CuAsO2, neutral O vacancy in a sheet, 32-atom cell by r²SCAN → height between the outermost atoms 1.644 Å, mean outward shift of the defect site's first shell of neighbours -0.289 Å, largest shift of a host atom 0.522 Å
Mo2SSe2Te, neutral Se vacancy (site 1 of 2) in a sheet, 36-atom cell by r²SCAN → height between the outermost atoms 3.616 Å, mean outward shift of the defect site's first shell of neighbours -0.012 Å, largest shift of a host atom 0.104 Å
BiSbTe₃, neutral tellurium monovacancy (V_Te) (next to 3 Bi and 3 Sb) in a sheet, 20-atom simulation cell by r²SCAN → height between the outermost atoms 7.538 Å, mean outward shift of the defect site's first shell of neighbours -0.115 Å, largest shift of a host atom 0.542 Å
NbSn₃S₈, neutral tin monovacancy (V_Sn) (site 2 of 2) in a sheet, 36-atom simulation cell by r²SCAN → height between the outermost atoms 3.134 Å, mean outward shift of the defect site's first shell of neighbours 0.168 Å, largest shift of a host atom 0.474 Å
TaS₂H [R3m], two-dimensional (2D) nanosheet, 2-layer by HSE06+D3 → height between the outermost atoms 9.705 Å, mean spacing of the layers 6.466 Å
tantalum disulfide, sulfur-site arsenic (As_S) in a sheet, dopant: As, 12.5% by r²SCAN → height between the outermost atoms 3.363 Å, mean distance from the doped site to its 3 nearest neighbours 2.591 Å, change in area per atom 0.952 %
zinc indium sulfide, neutral zinc monovacancy (V_Zn) in a sheet, 28-atom simulation cell by PBEsol → height between the outermost atoms 9.522 Å, mean outward shift of the defect site's first shell of neighbours 0.143 Å, largest shift of a host atom 0.165 Å
MgZnBi, neutral Mg-on-Bi antisite in a sheet, 24-atom cell by r²SCAN → height between the outermost atoms 4.733 Å, mean outward shift of the defect site's first shell of neighbours -0.097 Å, largest shift of a host atom 0.264 Å
SnPtO₄, neutral oxygen monovacancy (V_O) (next to 1 Pt and 2 Sn) in a sheet, 36-atom simulation cell by HSE06 → height between the outermost atoms 2.138 Å, mean outward shift of the defect site's first shell of neighbours 0.011 Å, largest shift of a host atom 0.316 Å
ZrS2Br2 [P-1], sheet, 4 layers by r2SCAN+D3(BJ) (remark: doubtful: the cell may not be fully relaxed) → height between the outermost atoms 23.26 Å, mean spacing of the layers 6.432 Å
B2S2O9, neutral B vacancy in a sheet, 52-atom cell by PBEsol → height between the outermost atoms 7.442 Å, mean outward shift of the defect site's first shell of neighbours 0.158 Å, largest shift of a host atom 0.892 Å
TeSe2, neutral Te vacancy in a sheet, 36-atom cell by r²SCAN → height between the outermost atoms 3.330 Å, mean outward shift of the defect site's first shell of neighbours 0.062 Å, largest shift of a host atom 0.127 Å
SiAsS, neutral silicon monovacancy (V_Si) in a sheet, 36-atom simulation cell by HSE06 → height between the outermost atoms 3.025 Å, mean outward shift of the defect site's first shell of neighbours -0.190 Å, largest shift of a host atom 0.690 Å
ordered SnS₁.₅Te₀.₅, neutral sulfur monovacancy (V_S) (site 1 of 2) in a sheet, 36-atom simulation cell by r²SCAN → height between the outermost atoms 3.992 Å, mean outward shift of the defect site's first shell of neighbours 0.156 Å, largest shift of a host atom 0.475 Å
HfZrTaSe₆, neutral tantalum antisite on the hafnium site (Ta_Hf) in a sheet, 36-atom simulation cell by r²SCAN → height between the outermost atoms 3.250 Å, mean outward shift of the defect site's first shell of neighbours -0.024 Å, largest shift of a host atom 0.140 Å
TaPtS2Se2, Cl substituting for Se (next to 2 Pt and 1 Ta) in a sheet, 12.5% Cl by PBEsol → height between the outermost atoms 3.774 Å, mean distance from the doped site to its 3 nearest neighbours 2.912 Å, change in area per atom 0.507 %
CsHSe, (100)-oriented film, approximately 10 Å thick, indexed in the ordered unit cell, with Rb on the outermost Cs sites by PBEsol → height between the outermost atoms 6.667 Å, distance from a replaced site to the nearest atom of the rest of the film 3.203 Å
Hf₃PtS₈, neutral sulfur monovacancy (V_S) (site 2 of 4) in a sheet, 36-atom simulation cell by r²SCAN → height between the outermost atoms 4.257 Å, mean outward shift of the defect site's first shell of neighbours 0.493 Å, largest shift of a host atom 0.885 Å
GeSbTe₃, germanium-site arsenic (As_Ge) in a sheet, dopant: As, 25% by r²SCAN → height between the outermost atoms 7.279 Å, mean distance from the doped site to its 3 nearest neighbours 2.756 Å, change in area per atom 0.508 %
BiSF, sulfur-site oxygen (O_S) in a sheet, dopant: O, 14.3% by HSE06 → height between the outermost atoms 2.610 Å, mean distance from the doped site to its 3 nearest neighbours 2.263 Å, change in area per atom -1.794 %
AsSeCl, neutral chlorine monovacancy (V_Cl) in a sheet, 36-atom simulation cell by PBEsol → height between the outermost atoms 3.255 Å, mean outward shift of the defect site's first shell of neighbours -0.101 Å, largest shift of a host atom 0.230 Å
UNI, neutral iodine monovacancy (V_I) in a sheet, 24-atom simulation cell by PBEsol → height between the outermost atoms 6.145 Å, mean outward shift of the defect site's first shell of neighbours 0.001 Å, largest shift of a host atom 0.059 Å
BiSb₃SeTe₅, neutral bismuth antisite on the tellurium site (Bi_Te) (site 3 of 5) in a sheet, 20-atom simulation cell by PBEsol → height between the outermost atoms 7.476 Å, mean outward shift of the defect site's first shell of neighbours -0.017 Å, largest shift of a host atom 0.056 Å
ZrTi₂SnSe₈, neutral selenium monovacancy (V_Se) (next to 1 Sn and 2 Ti) in a sheet, 24-atom simulation cell by r²SCAN → height between the outermost atoms 3.351 Å, mean outward shift of the defect site's first shell of neighbours 0.213 Å, largest shift of a host atom 0.476 Å